First-principles data

* o-ZrRuP: r²SCAN rms displacement along one axis at 298 K (Zr) 0.063 Å, rms displacement along one axis at 298 K (Ru) 0.061 Å, rms displacement along one axis at 298 K (P) 0.065 Å